Calculations on orthorhombic ZrFe$_{2}$B$_{4}$ (Immm) (in the unit cell of TaFe$_{2}$B$_{4}$) with DFT-PBEsol yield an electronic density of states near the Fermi level (within about 0.2 eV) of 0.648 states/eV per atom, a spin polarisation of the electronic states near the Fermi level of -63.02 % and a largest local spin magnetic moment μ$_{spin}$ of 1.140 Bohr magnetons.
Calculations on tetragonal TiW$_{2}$Re$_{4}$ (I4mm) with r²SCAN+rVV10 yield an electronic density of states near the Fermi level (within about 0.2 eV) of 0.732 states/eV per atom.
With DFT-PBEsol, we obtain for cubic Cr$_{6}$IrRh (Pm-3) (biaxially strained by -2% in the (001) plane) an electronic density of states near the Fermi level (within about 0.2 eV) of 1.473 states/eV per atom, an E(ε) − E(0) of 16.78 meV atom⁻¹ and an average in-plane stress (tensile positive) of -11.47 GPa.
With DFT-r2SCAN, we obtain for tetragonal Au$_{4}$SnSb (P4mm) an electronic density of states near the Fermi level (within about 0.2 eV) of 0.288 states/eV per atom.
Calculations on Pd2CdIn5 (Amm2) (at 1 GPa) with DFT-r2SCAN yield an electronic density of states near the Fermi level (within about 0.2 eV) of 0.316 states/eV per atom.
With DFT-r2SCAN, we obtain for rhombohedral YPd$_{4}$Cu$_{2}$Cd (R-3m) an electronic density of states near the Fermi level (within about 0.2 eV) of 0.374 states/eV per atom.
Calculations on monoclinic CuI$_{2}$ (C2/m) with DFT (LDA) yield an electronic density of states near the Fermi level (within about 0.2 eV) of 0.575 states/eV per atom and a Fermi-surface average of v$_{F}$ of 4.478 10⁵ m/s.
Calculations on NiAgPd2Au2 (P3m1) with DFT-r2SCAN yield an electronic density of states near the Fermi level (within about 0.2 eV) of 0.539 states/eV per atom and a largest local spin magnetic moment μ$_{spin}$ of 0.906 Bohr magnetons.
With DFT-r2SCAN, we obtain for orthorhombic In$_{2}$AlAsSb$_{2}$ (F222) (uniaxial strain ε = +3% along [001]) an electronic density of states near the Fermi level (within about 0.2 eV) of 0.389 states/eV per atom, an E(ε) − E(0) of 5.460 meV atom⁻¹ and a uniaxial stress σ (positive in tension) of 2.331 GPa.
Calculations on orthorhombic Mn$_{5}$Ni (Amm2) (uniaxial strain ε = +2% along [010]) with DFT-PBEsol yield an electronic density of states near the Fermi level (within about 0.2 eV) of 1.302 states/eV per atom, an E(ε) − E(0) of 4.135 meV atom⁻¹ and a uniaxial stress σ (positive in tension) of 6.206 GPa.
With DFT-r2SCAN, we obtain for orthorhombic VNb$_{2}$ZrSi$_{4}$ (Pmmm) (external pressure of 12 GPa) an electronic density of states near the Fermi level (within about 0.2 eV) of 0.493 states/eV per atom.
With DFT-r2SCAN, we obtain for rhombohedral InMgSb (R3m) an electronic density of states near the Fermi level (within about 0.2 eV) of 0.305 states/eV per atom.
With DFT (LDA), we obtain for cubic Ni$_{2}$AuAl (F-43m) (in the unit cell of Ni$_{2}$AuSn) an electronic density of states near the Fermi level (within about 0.2 eV) of 0.675 states/eV per atom, a Fermi-surface average of v$_{F}$ of 4.963 10⁵ m/s and a largest local spin magnetic moment μ$_{spin}$ of 0.000 Bohr magnetons.
With DFT-PBEsol, we obtain for AuCu2Li (I-4m2) an electronic density of states near the Fermi level (within about 0.2 eV) of 0.257 states/eV per atom, a Fermi-surface average of v$_{F}$ of 9.843 10⁵ m/s, a Voigt–Reuss–Hill shear modulus of 44.03 GPa, a VRH-averaged elastic modulus E of 117.5 GPa, a C$_{11}$ of 155.8 GPa and a C$_{12}$ of 109.9 GPa.
With r²SCAN+rVV10, we obtain for monoclinic Pd$_{5}$PtC$_{2}$ (C2) an electronic density of states near the Fermi level (within about 0.2 eV) of 0.418 states/eV per atom.
Calculations on trigonal NiCu$_{2}$In$_{3}$ (P3m1) with DFT-r2SCAN yield an electronic density of states near the Fermi level (within about 0.2 eV) of 0.331 states/eV per atom.
Calculations on In2Au4SbP (I4/mmm) with WC (remark: doubtful) yield an electronic density of states near the Fermi level (within about 0.2 eV) of 0.459 states/eV per atom.
Calculations on tetra-auricupride (AuCu) (biaxially strained by -1.5% in the (100) plane) with DFT-PBEsol yield an electronic density of states near the Fermi level (within about 0.2 eV) of 0.297 states/eV per atom, a Fermi-surface average of v$_{F}$ of 10.98 10⁵ m/s, an E(ε) − E(0) of 4.308 meV atom⁻¹ and an average in-plane stress (tensile positive) of -2.259 GPa.
Calculations on MgFeIr2 (Fm-3m) with DFT-PBEsol yield an electronic density of states near the Fermi level (within about 0.2 eV) of 0.514 states/eV per atom, a Fermi-surface average of v$_{F}$ of 4.041 10⁵ m/s, a spin polarisation of the electronic states near the Fermi level of 70.60 %, a Voigt–Reuss–Hill shear modulus of 101.0 GPa, a VRH-averaged elastic modulus E of 262.0 GPa and a C$_{11}$ of 303.2 GPa.
With optB88-vdW, we obtain for tetragonal Ta$_{2}$W$_{2}$Cu (I4/mmm) an electronic density of states near the Fermi level (within about 0.2 eV) of 0.618 states/eV per atom.
Calculations on tetragonal NiAgIn$_{4}$ (P4/mmm) with DFT-HSE06 yield an electronic density of states near the Fermi level (within about 0.2 eV) of 0.281 states/eV per atom.
Calculations on monoclinic CoNiCu$_{4}$Al$_{4}$ (Cm) (external pressure of 1.5 GPa) with vdW-DF3-opt1 yield an electronic density of states near the Fermi level (within about 0.2 eV) of 0.526 states/eV per atom.
Calculations on Ti2MnIr2PdMg2 (P-4m2) with DFT-r2SCAN yield an electronic density of states near the Fermi level (within about 0.2 eV) of 0.660 states/eV per atom, a spin polarisation of the electronic states near the Fermi level of -21.38 % and a largest local spin magnetic moment μ$_{spin}$ of 3.738 Bohr magnetons.
With v2-sregTM, we obtain for tetragonal LiRhSi$_{2}$ (P4/nmm) an electronic density of states near the Fermi level (within about 0.2 eV) of 0.271 states/eV per atom.